When a complex of fluorine at an interstitial site and a vacancy on the silicon sublattice in 4H-silicon carbide (4H polytype, charge -1, spin 1, on the hexagonal site of Si, about Cs symmetry, nucleus: Si with 4 C at 1.82 to 1.90 Å, 1.82 Å from the atom with the most spin) is calculated with r²SCAN on HSE06 geometries (remark: the isotropic part lacks core polarization), the ²⁹Si a_iso is 11.5 MHz and the b(²⁹Si) (A∥ = a + 2b) is 0.28 MHz.

When chromium replacing silicon in β-silicon nitride [P6₃/m] (charge -1, spin 3/2, about Cs symmetry, nucleus: Si with 4 N at 1.68 to 1.74 Å, 3.1 Å from the atom with the most spin) is calculated with PBEsol on HSE06 geometries (remark: the isotropic part lacks core polarization), the ²⁹Si a_iso is -5.31 MHz and the b(²⁹Si) (A∥ = a + 2b) is -0.50 MHz.

When substitutional indium in diamond cubic silicon [Fd-3m] (charge 0, spin 1/2, about Cs symmetry, nucleus: Si with 4 Si at 2.35 to 2.36 Å, 6.14 Å from the atom with the most spin, mean of 2 alike) is calculated with DD-PBE0 on HSE06 geometries (remark: the cell is far too small for this state; the isotropic part lacks core polarization), the ²⁹Si a_iso is -1.59 MHz and the b(²⁹Si) (A∥ = a + 2b) is -3.00 MHz.

We ran r²SCAN on HSE06 geometries on a complex of nitrogen at an interstitial site and silicon replacing hafnium in monoclinic hafnia (charge 0, spin 1/2, about C1 symmetry, nucleus: Si with 4 O at 1.68 to 1.85 Å and 1 N at 1.87 Å, part of the defect, 1.87 Å from the atom with the most spin) (remark: this charge is never the stable one; the isotropic part lacks core polarization) and found that its ²⁹Si a_iso is 34.5 MHz and its b(²⁹Si) (A∥ = a + 2b) is 0.71 MHz.

We ran DD-PBE0 on HSE06 geometries on a vacancy of Ge in zinc-blende SiGe [F-43m] (an ordered alloy, charge -2, spin 1, about D2d symmetry, nucleus: Si with 4 Ge at 2.40 to 2.44 Å, 4.24 Å from the atom with the most spin, mean of 4 alike) (remark: a lower, rearranged state exists; the state is in doubt; the isotropic part lacks core polarization) and found that its ²⁹Si a_iso is -14.5 MHz and its b(²⁹Si) (A∥ = a + 2b) is -2.30 MHz.

When Ge on Si's site next to interstitial O in α-quartz SiO2 [P3221] (charge +1, spin 1/2, about C1 symmetry, nucleus: Si with 4 O at 1.57 to 1.76 Å, 2.47 Å from the atom with the most spin) is calculated with HSE06 hybrid DFT (remark: the isotropic part lacks core polarization), the ²⁹Si a_iso is 8.87 MHz and the b(²⁹Si) (A∥ = a + 2b) is -1.12 MHz.

We ran r²SCAN on HSE06 geometries on antimony replacing silicon in sinoite (disilicon dinitride oxide) (charge 0, spin 1/2, about C1 symmetry, nucleus: Si with 1 O at 1.63 Å and 3 N at 1.69 to 1.72 Å, 3.07 Å from the atom with the most spin) (remark: the isotropic part lacks core polarization) and found that its ²⁹Si a_iso is 8.78 MHz and its b(²⁹Si) (A∥ = a + 2b) is -0.83 MHz.